First-principles data

3C-SiC, Ag on the Si site, M_tot = 2 μ_B at q = +1, M_tot = 3 μ_B at q = 0 / HISS (remark: such values missed their lab check) / vertical emission energy for radiative electron capture at charge state +1: 2.01 eV / vertical defect-to-conduction-band transition energy, initial charge 0: 2.46 eV / vertical photoluminescence energy for hole capture at charge 0: 0.29 eV / optical ionization energy (vertical) for hole detrapping from charge +1: 0.74 eV
cubic diamond (C), vanadium substitutional, M_tot = 1 μ_B at q = 0, M_tot = 2 μ_B at q = -1 / HISS (remark: such values missed their lab check) / vertical emission energy for radiative electron capture at charge state 0: 2.66 eV / vertical defect-to-conduction-band transition energy, initial charge -1: 2.78 eV / vertical photoluminescence energy for hole capture at charge -1: 3.24 eV / optical ionization energy (vertical) for hole detrapping from charge 0: 3.36 eV
wurtzite GaN in P6₃mc, vacancy-Ge pair (V_{Ga}–Ge_{Ga}), M_tot = 3 μ_B at q = +1, M_tot = 2 μ_B at q = 0 / DD-r²SCAN (remark: the spin is unsure; such values missed their lab check) / vertical emission energy for radiative electron capture at charge state +1: 1.85 eV / vertical defect-to-conduction-band transition energy, initial charge 0: 3.05 eV / vertical photoluminescence energy for hole capture at charge 0: 0.65 eV / optical ionization energy (vertical) for hole detrapping from charge +1: 1.84 eV
A-La₂O₃, Ti on the La site, M_tot = 0 μ_B at q = +1, M_tot = 1 μ_B at q = 0 / DD-r²SCAN (remark: the host also self-traps holes; such values missed their lab check) / vertical photoluminescence energy for hole capture at charge 0: 2.89 eV / optical ionization energy (vertical) for hole detrapping from charge +1: 5.91 eV
m-ZrO₂, Ti on the Zr site, M_tot = 0 μ_B at q = 0, M_tot = 1 μ_B at q = -1 / DD-r²SCAN (remark: such values missed their lab check) / vertical emission energy for radiative electron capture at charge state 0: 0.91 eV / vertical defect-to-conduction-band transition energy, initial charge -1: 3.04 eV
cubic Y₂O₃, Co on the Y site, Y site with 6 O ligands, mean bond length 2.28 Å, net spin moment 4 μB when the charge is 0 and 3 μB when it is -1 / r²SCAN (remark: such energies were too low in their lab check) / vertical emission energy for radiative electron capture at charge state 0: 1.88 eV / vertical defect-to-conduction-band transition energy, initial charge -1: 3.85 eV
monoclinic HfO2 in P21/c, Mg on Hf's site next to a vacancy of O, on the O site with 3 Hf neighbours at a mean 2.08 Å, net spin 1 μB at charge +1 and 0 μB at charge 0 / r²SCAN (remark: one charge is never the lowest (negative U); such energies were too low in their lab check) / vertical emission energy for radiative electron capture at charge state +1: 3.27 eV
β-Si₃N₄ in P6₃/m, vacancy-B pair (V_{N}–B_{Si}), N site with 3 Si ligands, mean bond length 1.73 Å, net spin moment 0 μB when the charge is 0 and 1 μB when it is -1 / HISS (remark: one charge is never the lowest (negative U); such values missed their lab check) / vertical emission energy for radiative electron capture at charge state 0: 0.30 eV / vertical defect-to-conduction-band transition energy, initial charge -1: 2.14 eV / vertical photoluminescence energy for hole capture at charge -1: 4.49 eV / optical ionization energy (vertical) for hole detrapping from charge 0: 6.32 eV
diamond-cubic Ge in Fd-3m, S on Ge's site next to a vacancy of Ge, net spin 0 μB at charge 0 and 1 μB at charge -1 / HISS (remark: the spin is unsure; such values missed their lab check) / vertical emission energy for radiative electron capture at charge state 0: 0.53 eV / vertical defect-to-conduction-band transition energy, initial charge -1: 0.76 eV / vertical photoluminescence energy for hole capture at charge -1: 0.30 eV / optical ionization energy (vertical) for hole detrapping from charge 0: 0.53 eV
quartz (SiO₂) in P3₂21, Li-C pair (Liᵢ–C_{O}), M_tot = 1 μ_B at q = 0, M_tot = 0 μ_B at q = -1 / DD-r²SCAN (remark: such values missed their lab check) / vertical emission energy for radiative electron capture at charge state 0: 3.08 eV / vertical defect-to-conduction-band transition energy, initial charge -1: 5.64 eV / vertical photoluminescence energy for hole capture at charge -1: 4.94 eV / optical ionization energy (vertical) for hole detrapping from charge 0: 7.50 eV
zinc blende ZnSe, H interstitial, M_tot = 1 μ_B at q = 0, M_tot = 0 μ_B at q = -1 / HISS (remark: one charge is never the lowest (negative U); such values missed their lab check) / vertical emission energy for radiative electron capture at charge state 0: 0.29 eV / vertical defect-to-conduction-band transition energy, initial charge -1: 2.44 eV / vertical photoluminescence energy for hole capture at charge -1: 0.42 eV / optical ionization energy (vertical) for hole detrapping from charge 0: 2.57 eV
rutile GeO₂ in P4₂/mnm, Cd on the Ge site, M_tot = 2 μ_B at q = 0, M_tot = 1 μ_B at q = -1 / HISS (remark: such values missed their lab check) / vertical emission energy for radiative electron capture at charge state 0: 3.17 eV / vertical defect-to-conduction-band transition energy, initial charge -1: 4.71 eV / vertical photoluminescence energy for hole capture at charge -1: 0.32 eV / optical ionization energy (vertical) for hole detrapping from charge 0: 1.87 eV